DFT results

CaNiSi2 (Cmcm) / r2SCAN+rVV10 / average vacancy-set energy: 1.70 eV
tetragonal Al₁₀Ga₄Sr₁₂O₃₂Te (I4̄) / DFT-r2SCAN / density: 3.86 g cm⁻³ / E_hull (compound itself excluded from the hull): 14 meV/atom / energy of cohesion: 5.78 eV/atom
CdAu2O4 (I41/a) / DFT-HSE06 / theoretical energy band gap: 2.98 eV
La2N3H3 (C2/m), compare: mixture / LDA against the same mixture relaxed again / LDA energy relative to the mixture of competing phases: -13 meV/atom
trigonal Re₂VNi₂SbO₁₄ (P3) / r2SCAN+U+rVV10 / modulus of rigidity: 37 GPa / Young's modulus of elasticity: 93 GPa
tetragonal Ti₄N₅ (I4/m) / DFT-r2SCAN / elongation of the crystal's equilibrium form: 1.02 / equilibrium morphology flatness: 1 / area fraction of the dominant facet family in the Wulff shape: 52 % / ⟨γ⟩_Wulff: 1.33 J m-2 / energy of formation of a 5 nm nanocrystal: -1.606 eV/atom / Wadell sphericity of the Wulff polyhedron: 0.85
tetragonal ZnK₂Si₄ (P4̄m2) / DFT-HSE06 / theoretical smallest direct gap: 2.14 eV / density: 1.61 g cm⁻³ / E_hull (compound itself excluded from the hull): 128 meV/atom
cubic MgCaS₂ (Fd3̄m) / DFT-HSE06 / theoretical smallest direct gap: 3.72 eV
trigonal BiIF₂ (P3̄m1) / r2SCAN+rVV10 / magnetic moment: 0.00 Bohr magnetons per atom
Ca2SnTe3 (I4/mmm) / DFT-r2SCAN / modulus of rigidity: 25 GPa / Young's modulus of elasticity: 63 GPa
tetragonal Ga₃Pt₂Li₂Si (P4̄m2), (112) slab / DFT-r2SCAN / work function Φ: 3.88 eV
trigonal Cd₂SrSb₂ (P3̄m1) / r2SCAN+rVV10 / modulus of rigidity: 21 GPa / Young's modulus of elasticity: 55 GPa
monoclinic V₈HfLu₇O₂₄ (Pm) / DFT-r2SCAN / cell volume per atom: 10.8 Å^3/atom
rhombohedral AlBe₃CuO₅ (R3m) / r2SCAN, under hydrostatic pressure / B (hydrostatic compression): 208 GPa
monoclinic PbPd₅ (C2/m) / DFT-r2SCAN / B_0: 153 GPa
triclinic Al₇InMn₃PbTe₁₆ (P1) / DFT-HSE06 / ΔE_f: -0.57 eV/atom
Lu3Y3MoAs2 (P-62m), (10-10) surface / DFT-PBEsol / surface formation energy: 0.99 J m-2
orthorhombic Fe₃Mn₂Si₃ (Cmcm) / DFT-r2SCAN / ΔE_f: -0.33 eV/atom
tetragonal MgLaBaAsO₆ (P4₂/mmc) / DFT-r2SCAN / cell volume per atom: 12.0 Å^3/atom
α-Ta₅Si₃ / DFT-r2SCAN / B_0: 225 GPa
tetragonal Pb₂GeO₆ (P4₂/mnm) / DFT-r2SCAN / magnetic moment: 0.00 Bohr magnetons per atom
trigonal ReV₂ (P3̄m1), (112̄0) slab / DFT-r2SCAN / work function Φ: 4.82 eV
orthorhombic SnPt₂CoHf₃Sb₂ (Imm2) / DFT-r2SCAN / cell volume per atom: 20.4 Å^3/atom
BiMg2VO6 (Pnma) / DFT-HSE06 / cell volume per atom: 13.3 Å^3/atom
orthorhombic AlCuTe₂ (Pmc2₁) / r2SCAN+rVV10 / ΔE_f: -0.39 eV/atom
rhombohedral Sr₃As₂O₆ (R3̄m) / DFT-r2SCAN / cell volume per atom: 15.9 Å^3/atom
monoclinic Al₁₇P₁₈H₃ (Cm), (331̄) slab / DFT-r2SCAN / surface formation energy: 0.89 J m-2
Ba24AgIn15P32 (P1), no spin / HSEsol / ΔE_f: -0.92 eV/atom
orthorhombic TaCe₂C₂ (Immm), (011) slab / DFT-r2SCAN / work function Φ: 2.01 eV
tetragonal AlPr₂O₃N (I4mm) / DFT-r2SCAN / B_0: 188 GPa
orthorhombic TcMo₃V₄ (Pmmm), (112) slab / DFT-r2SCAN / work function Φ: 4.23 eV
Al5O8 (P63mc) / DFT-r2SCAN / cell volume per atom: 9.1 Å^3/atom